DFT results

With r2SCAN, we obtain for a Zn atom (bonded to 4 O; 3.40 Å from the defect) at interstitial H (charge -1; as H on metal; nearest metals Zn at 1.7 Å, Ga at 1.8 Å, Ga at 3.0 Å, Zn at 3.3 Å and Ga at 3.3 Å) in amorphous phase of InGaZnO4 (3 K/ps quench) (remark: not checked against measurements; a learned potential made the glass; usually not the lowest form at this charge; includes a lasting rearrangement of the glass; without the cell's charged background, about 0.2 eV higher per unit of positive charge; with the core hole its sign may differ) an initial-state Zn 1s binding-energy shift (relative to its element's mean in the defect-free film) of 0.09 eV and an initial-state Zn 1s binding-energy shift (relative to the same atom without the defect) of -0.14 eV.